{"formula": "pristine monoclinic HfO2(001)", "case": "C atom (in CH3; bonded to 3 H, and to Hf of the surface) of reacted AlMe3 (split into C2H6Al (on Hf and O) and CH3 (on Hf)), adsorbed at a surface density of 0.95 × 10¹⁴ per cm²", "xc": "r2SCAN ΔSCF on r2SCAN+rVV10 geometries", "remark": "its lab check passed, but had no case like this; the surface is metastable, as it has a lower form; other products may be lower", "BE(C 1s) relative to E_vac of the surface prior to adsorption (single-line experimental calibration) [eV]": 288.24}
{"formula": "OH-terminated α-cristobalite SiO2(101) bearing 4.9 single Si–OH groups per square nanometer", "case": "C atom (in C4H12NO3Si; bonded to 2 H, O and Si) of the adsorbed product of the step O-SiMe2(NMe2)* + O3 → O-SiMe(NMe2)(CH2-OOOH)* (earlier: SiMe2(NMe2)2 binds at O-H and loses NMe2 as HNMe2), adsorbed at a surface density of 0.61 × 10¹⁴ per cm²", "xc": "PBEsol ΔSCF on r2SCAN+rVV10 geometries", "remark": "its lab check passed, but had no case like this; the product may have lower forms", "BE(C 1s) relative to E_vac of the surface prior to adsorption (single-line experimental calibration) [eV]": 291.56}
{"formula": "NH2/H-terminated AlN(10-10) (one NH2 on each top-layer Al, one H on each top-layer N)", "case": "C atom (in C9H24HfN3; bonded to 3 H and N; one of 3 alike) of the adsorbed product of the step N-H* + Hf(NEtMe)4 → N-Hf(NEtMe)3* + HNEtMe, adsorbed at a surface density of 1.08 × 10¹⁴ per cm²", "xc": "r2SCAN ΔSCF on r2SCAN+rVV10 geometries", "remark": "its lab check passed, but had no case like this; the product may have lower forms", "BE(C 1s) relative to E_vac of the surface prior to adsorption (single-line experimental calibration) [eV]": 289.24}
{"formula": "bare Mo(110)", "case": "C atom (bonded to 3 H and Ga, and to Mo of the surface; one of 3 alike) of intact adsorbed GaMe3, coverage 0.89 per nm²", "xc": "PBEsol ΔSCF on r2SCAN+rVV10 geometries", "remark": "its lab check passed, but had no case like this; at best metastable, as a reacted form is lower", "Fermi-referenced C 1s XPS binding energy calibrated to a single measured peak [eV]": 283.65}
{"formula": "Si(100)-(2×1), with one Cl on each dimer atom", "case": "C atom (in C4H10AlO; bonded to 3 H and C; one of 2 alike) of reacted AlMe2(OiPr) (split into C4H10AlClO (with Cl from the slab, with no bond to the surface) and CH3 (on Si)), coverage 0.85 per nm²", "xc": "PBEsol ΔSCF on r2SCAN+rVV10 geometries", "remark": "its lab check passed, but had no case like this; other products may be lower", "BE(C 1s) relative to E_vac of the surface prior to adsorption (single-line experimental calibration) [eV]": 289.44}
{"formula": "Ru(0001), with a quarter layer of O in hcp hollows (2×2)", "case": "C atom (bonded to 2 H, N and C; C-N 1.41 Å, C-C 1.52 Å) of intact adsorbed trimethyl(pyrrolidino)silane, coverage 0.99 per nm²", "xc": "RPBE ΔSCF on r2SCAN+rVV10 geometries", "remark": "its lab check passed, but had no case like this", "Fermi-referenced C 1s XPS binding energy calibrated to a single measured peak [eV]": 285.09}
{"formula": "gaseous butane", "case": "C atom (bonded to 3 H and C; one of 2 alike), free molecule", "xc": "HSE06 ΔSCF on r2SCAN+rVV10 geometries", "vacuum-referenced C 1s core-level binding energy calibrated against one experimental peak [eV]": 290.48, "ΔBE(C 1s) vs. gas-phase CH4 (reference C bonded to 4 H) [eV]": -0.36}
{"formula": "clean, distorted cubic TaN(100) surface", "case": "C atom (in C5H7O; bonded to 2 C, and to Ta of the surface) of reacted acetylacetone (enol) (split into C5H7O (on Ta) and OH (on Ta)), adsorbed at a surface density of 0.65 × 10¹⁴ per cm²", "xc": "r2SCAN ΔSCF on r2SCAN+rVV10 geometries", "remark": "its lab check passed, but had no case like this; the thin slab distorts; the surface is metastable, as it has a lower form; the slab is probably too thin, so it may be 0.4 eV off; other products may be lower", "Fermi-referenced C 1s XPS binding energy calibrated to a single measured peak [eV]": 282.70}